Calculated properties

optB88-vdW run on vanadium tungsten niobium sulfide (VW₂NbS₈) (space group No. 25), As at the S position (next to 2 Nb and 1 W), 6.25% As-doped (remark: doubtful) finished: net spin magnetic moment per cell = 0.005 μ_B, largest local magnetic moment (spin contribution) = 0.000 μ_B
r2SCAN meta-GGA run on ordered Si₀.₇₅Ge₀.₂₅O₂ (space group No. 5), neutral missing Si atom (site 2 of 2), periodic cell with 48 atoms finished: net spin magnetic moment per cell = 4 μ_B, largest local magnetic moment (spin contribution) = 0.745 μ_B
DFT (PBE) run on CuAu-ordered InAlAs2 (space group P-4m2), neutral As interstitial, 32-atom cell finished: net spin magnetic moment per cell = 0.925 μ_B, largest local magnetic moment (spin contribution) = 0.113 μ_B
r2SCAN meta-GGA run on NbFeSb half-Heusler, Ti at the Nb position, sublattice concentration 1/8 finished: net spin magnetic moment per cell = 1.001 μ_B, largest local magnetic moment (spin contribution) = 0.316 μ_B
PBEsol+D3(BJ) run on MgO (space group Fm-3m), neutral Mg vacancy, 54-atom cell finished: net spin magnetic moment per cell = 1.908 μ_B, largest local magnetic moment (spin contribution) = 0.156 μ_B
DFT (PBE) run on ordered Mg₀.₄Zn₀.₆O (space group No. 8), Fe at the Zn position (site 2 of 3), sublattice concentration 1/9 (remark: doubtful: the moment doesn't fit the electron count, so bands are partly filled on this k-mesh) finished: net spin magnetic moment per cell = 4.207 μ_B, largest local magnetic moment (spin contribution) = 3.563 μ_B
LAK run on ordered Mg₀.₅Zn₀.₅O (space group No. 166), N at the O position, sublattice concentration 1/14 finished: net spin magnetic moment per cell = 1 μ_B, largest local magnetic moment (spin contribution) = 0.445 μ_B
r2SCAN meta-GGA run on ordered In₂S₂.₅Se₀.₅ (space group No. 5), Cd at the In position (site 2 of 2), sublattice concentration 1/16 finished: net spin magnetic moment per cell = 1 μ_B, largest local magnetic moment (spin contribution) = 0.137 μ_B
DFT (PBEsol) run on In₂SSe₂, Pb at the In position (next to 1 S and 3 Se) in a sheet, 12.5% Pb-doped (remark: doubtful: the moment doesn't fit the electron count, so bands are partly filled on this k-mesh) finished: net spin magnetic moment per cell = 0.556 μ_B, largest local magnetic moment (spin contribution) = 0.067 μ_B
HSE06+D3(BJ) run on CdHg2SeTe2 (space group P3m1), neutral Hg vacancy (next to 1 Se and 3 Te), 24-atom cell (remark: doubtful) finished: net spin magnetic moment per cell = 0.500 μ_B, largest local magnetic moment (spin contribution) = 0.109 μ_B
DFT (PBEsol) run on manganese bismuth selenide (MnBi₂Se₄) (space group No. 2), neutral antisite Mn on the Bi sublattice (6-fold site), periodic cell with 28 atoms (remark: not the ground state) finished: net spin magnetic moment per cell = 24 μ_B, largest local magnetic moment (spin contribution) = 4.094 μ_B
DFT (PBE) run on ordered In₀.₅Ga₀.₅Se₀.₅Te₀.₅, neutral antisite Ga on the Te sublattice in a sheet, periodic cell with 36 atoms finished: net spin magnetic moment per cell = 1 μ_B, largest local magnetic moment (spin contribution) = 0.103 μ_B
DFT (PBEsol) run on ordered Al₀.₅In₀.₂₅Ga₀.₂₅Se, neutral missing Al atom (next to 1 In and 3 Se) in a sheet, periodic cell with 32 atoms (remark: doubtful: the moment doesn't fit the electron count, so bands are partly filled on this k-mesh) finished: net spin magnetic moment per cell = 0.500 μ_B, largest local magnetic moment (spin contribution) = 0.030 μ_B
DFT (PBEsol) run on YAlO3 (space group R32), Sn substituting for Al, 1 in 8 finished: net spin magnetic moment per cell = 1 μ_B, largest local magnetic moment (spin contribution) = 0.149 μ_B
DFT (PBEsol) run on magnesium sulfide (MgS) (space group No. 186), Cu at the Mg position (site 1 of 2), sublattice concentration 1/16 finished: net spin magnetic moment per cell = 1 μ_B, largest local magnetic moment (spin contribution) = 0.385 μ_B
r2SCAN meta-GGA run on BaSrF4 (space group R-3m), K substituting for Ba, 1 in 4 (remark: doubtful) finished: net spin magnetic moment per cell = 0.002 μ_B, largest local magnetic moment (spin contribution) = 0.001 μ_B
r²SCAN+rVV10 run on ScLaBiFeO₆ (space group No. 146), neutral missing O atom (4-fold site), periodic cell with 30 atoms (remark: not the ground state) finished: net spin magnetic moment per cell = 13 μ_B, largest local magnetic moment (spin contribution) = 3.708 μ_B
DFT (PBE) run on ordered CdS₀.₂Te₀.₈ (space group No. 8), neutral missing Cd atom (site 2 of 5), periodic cell with 30 atoms (remark: doubtful) finished: net spin magnetic moment per cell = 0.388 μ_B, largest local magnetic moment (spin contribution) = 0.028 μ_B
revPBE+D3 run on ordered GaTe₀.₂₅S₀.₂₅Se₀.₅ (space group No. 156), I at the S position, sublattice concentration 1/4 (remark: doubtful) finished: net spin magnetic moment per cell = 0.106 μ_B, largest local magnetic moment (spin contribution) = 0.016 μ_B
DFT (PBEsol) run on Mn-Fe-Ni compound MnFe₃Ni₁₂ (space group No. 123) finished: net spin magnetic moment per cell = 19.27 μ_B, largest local magnetic moment (spin contribution) = 3.128 μ_B
DFT (PBEsol) run on lithium niobium sulfide (Li₃NbS₄) (space group No. 215), Cl at the S position, sublattice concentration 1/16 finished: net spin magnetic moment per cell = 0.998 μ_B, largest local magnetic moment (spin contribution) = 0.530 μ_B
DFT (PBEsol) run on ordered Hf₀.₂₅Ti₀.₇₅O₂ (space group No. 21), N at the O position (site 2 of 3), sublattice concentration 1/24 (remark: doubtful) finished: net spin magnetic moment per cell = 1 μ_B
DFT (PBEsol) run on beta-AlF₃, Cd at the Al position (site 1 of 2), sublattice concentration 1/6 finished: net spin magnetic moment per cell = 1 μ_B, largest local magnetic moment (spin contribution) = 0.182 μ_B
DFT-LDA run on α-Ge₃N₄, In at the Ge position (site 2 of 2), sublattice concentration 1/12 (remark: doubtful: the moment doesn't fit the electron count, so bands are partly filled on this k-mesh) finished: net spin magnetic moment per cell = 0.525 μ_B, largest local magnetic moment (spin contribution) = 0.131 μ_B